When cubic perovskite BaNbO3 (space group Pm-3m) (at 10 GPa) is calculated with rMS-RPBEl, the electronic DOS in a window of about ±0.2 eV centered on the Fermi energy is 0.233 states/eV per atom.
When BaAgSn (space group P4/nmm, tetragonal) is calculated with SOGGA, the electronic DOS in a window of about ±0.2 eV centered on the Fermi energy is 0.682 states/eV per atom.
We ran r2SCAN+SOC on ScPdAuSn (space group F-43m, cubic) (on the lattice of ScPdCuSn) and found that its electronic DOS in a window of about ±0.2 eV centered on the Fermi energy is 0.360 states/eV per atom and its ⟨v_F⟩ is 6.512 10⁵ m/s.
We ran rev-vdW-DF2 on HfPdGe2 (space group P4/mmm, tetragonal) and found that its electronic DOS in a window of about ±0.2 eV centered on the Fermi energy is 0.525 states/eV per atom and its ⟨v_F⟩ is 5.642 10⁵ m/s.